When Zr-doped wurtzite Al0.75Sc0.25N with Zr on 6.25% of cation sites and charge-compensating vacancies on 2.08% of cation sites ((0001) film at +2% biaxial strain, one quasi-random Al32Sc12Zr3N48 cell, uniform polarization reversal through the layered hexagonal structure) is calculated with r2SCAN (remark: not checked against measurements), the ΔE_sw (switching barrier) is 112.9 meV per formula unit, the energy of the polarization-reversed state with respect to the starting state, for a fixed dopant arrangement is 8.1 meV per formula unit and the spontaneous polarisation along c, taken as half the switched charge is 88.6 μC cm⁻².
When Pca2₁ Hf0.5Zr0.5O2 with 6.25% Gd on cation sites, compensated by vacancies on 1.56% of O sites ((001) film at +2% biaxial strain, one quasi-random Hf15Zr15Gd2O63 cell, lowest unconstrained path found for polarization reversal in 32 formula units) is calculated with HSE06 on r2SCAN+rVV10 geometries (remark: not checked against measurements; the path passes a structure below both polar states; may be too low; its saddle is one of uniform reversal), the ΔE_sw (switching barrier) is 6.1 meV per formula unit.